{"compound": "RbBiF6", "space_group": "R-3", "method": "DFT-r2SCAN", "electron density of states mass [m_e]": 1.2, "effective density of conduction states at 300 K [per cm³]": 3.4e+19, "hole mass [m_e]": 17, "hole density of states mass [m_e]": 37, "effective density of valence states at 300 K [per cm³]": 5.6e+21, "distance to the next valence band [eV]": 0.00}
{"compound": "GaVO3", "space_group": "Cmcm", "method": "r2SCAN+U", "electron density of states mass [m_e]": 2.6, "effective density of conduction states at 300 K [per cm³]": 1e+20, "distance to the next conduction band of its spin [eV]": 0.24, "hole mass [m_e]": 4.1, "hole density of states mass [m_e]": 5.7, "effective density of valence states at 300 K [per cm³]": 3.4e+20}
{"compound": "NaCdPSe4", "space_group": "I-4", "method": "r2SCAN+rVV10", "electron density of states mass [m_e]": 1.7, "effective density of conduction states at 300 K [per cm³]": 5.6e+19, "distance to the next conduction band [eV]": 1.10, "hole mass [m_e]": 2.0, "hole density of states mass [m_e]": 3.5, "effective density of valence states at 300 K [per cm³]": 1.6e+20}
{"compound": "Ca3CdON2", "space_group": "P4/mmm", "method": "DFT-r2SCAN", "electron density of states mass [m_e]": 1.7, "effective density of conduction states at 300 K [per cm³]": 5.8e+19, "distance to the next conduction band [eV]": 2.87, "hole mass [m_e]": 0.91, "hole density of states mass [m_e]": 1.6, "effective density of valence states at 300 K [per cm³]": 5.2e+19}
{"compound": "Li2Pb2NpO6", "space_group": "P-3", "method": "r2SCAN+rVV10", "electron density of states mass [m_e]": 1.7, "effective density of conduction states at 300 K [per cm³]": 5.4e+19, "distance to the next conduction band of its spin [eV]": 0.14, "distance to the conduction bottom of the other spin [eV]": 0.17, "hole density of states mass [m_e]": 31, "effective density of valence states at 300 K [per cm³]": 4.4e+21}
{"compound": "C10H10O4S2", "space_group": "P-1", "method": "r2SCAN+rVV10", "electron density of states mass [m_e]": 2.5, "effective density of conduction states at 300 K [per cm³]": 1e+20, "distance to the next conduction band [eV]": 0.29, "hole mass [m_e]": 1.7, "hole density of states mass [m_e]": 2.3, "effective density of valence states at 300 K [per cm³]": 9e+19}
{"compound": "C19H24N4O3", "space_group": "P1", "method": "r2SCAN+rVV10", "electron density of states mass [m_e]": 3.2, "effective density of conduction states at 300 K [per cm³]": 1.5e+20, "distance to the next conduction band [eV]": 0.75, "hole mass [m_e]": 6.5, "hole density of states mass [m_e]": 11, "effective density of valence states at 300 K [per cm³]": 9.5e+20}
{"compound": "C16H16N2O", "space_group": "P-1", "method": "r2SCAN+rVV10", "electron density of states mass [m_e]": 8.7, "effective density of conduction states at 300 K [per cm³]": 6.4e+20, "distance to the next conduction band [eV]": 0.16, "hole mass [m_e]": 8.6, "hole density of states mass [m_e]": 5.9, "effective density of valence states at 300 K [per cm³]": 3.6e+20}
{"compound": "KClO4", "space_group": "Pnma", "method": "DFT-r2SCAN", "electron density of states mass [m_e]": 0.61, "effective density of conduction states at 300 K [per cm³]": 1.2e+19, "distance to the next conduction band [eV]": 0.97, "hole mass [m_e]": 12, "hole density of states mass [m_e]": 17, "effective density of valence states at 300 K [per cm³]": 1.7e+21}
{"compound": "Cs2VI5", "space_group": "Fmm2", "method": "r2SCAN+U+rVV10", "electron density of states mass [m_e]": 15, "effective density of conduction states at 300 K [per cm³]": 1.4e+21, "distance to the next conduction band of its spin [eV]": 0.28, "hole mass [m_e]": 1.6, "hole density of states mass [m_e]": 2.4, "effective density of valence states at 300 K [per cm³]": 9.3e+19}
{"compound": "Lu3BiSn4O14", "space_group": "R-3m", "method": "DFT-r2SCAN", "electron density of states mass [m_e]": 0.50, "effective density of conduction states at 300 K [per cm³]": 8.8e+18, "distance to the next conduction band [eV]": 1.63, "hole mass [m_e]": 2.4, "hole density of states mass [m_e]": 7.6, "effective density of valence states at 300 K [per cm³]": 5.2e+20}
{"compound": "Cs2TlInCl4", "space_group": "P2/m", "method": "r2SCAN+rVV10", "electron density of states mass [m_e]": 0.51, "effective density of conduction states at 300 K [per cm³]": 9.2e+18, "distance to the next conduction band [eV]": 0.55, "hole mass [m_e]": 2.9, "hole density of states mass [m_e]": 3.2, "effective density of valence states at 300 K [per cm³]": 1.5e+20}
{"compound": "KCaF3", "space_group": "Pm-3m", "method": "DFT-r2SCAN", "electron density of states mass [m_e]": 0.57, "effective density of conduction states at 300 K [per cm³]": 1.1e+19, "distance to the next conduction band [eV]": 2.65, "hole mass [m_e]": 5.0, "hole density of states mass [m_e]": 17, "effective density of valence states at 300 K [per cm³]": 1.8e+21}
{"compound": "Ba2V(BO3)2", "space_group": "C2/m", "method": "r2SCAN+U", "electron density of states mass [m_e]": 2.1, "effective density of conduction states at 300 K [per cm³]": 7.6e+19, "distance to the next conduction band of its spin [eV]": 0.18, "hole mass [m_e]": 8.0, "hole density of states mass [m_e]": 9.1, "effective density of valence states at 300 K [per cm³]": 6.9e+20}
{"compound": "RbNaAuH3", "space_group": "P6_3/mmc", "method": "DFT-r2SCAN", "electron density of states mass [m_e]": 0.92, "effective density of conduction states at 300 K [per cm³]": 2.2e+19, "distance to the next conduction band [eV]": 0.14, "hole mass [m_e]": 0.99, "hole density of states mass [m_e]": 2.5, "effective density of valence states at 300 K [per cm³]": 1e+20}
{"compound": "KNa2VBr6", "space_group": "R3", "method": "r2SCAN+U+rVV10", "electron density of states mass [m_e]": 3.2, "effective density of conduction states at 300 K [per cm³]": 1.4e+20, "distance to the next conduction band of its spin [eV]": 1.32, "distance to the conduction bottom of the other spin [eV]": 1.26, "hole mass [m_e]": 7.0, "hole density of states mass [m_e]": 8.2}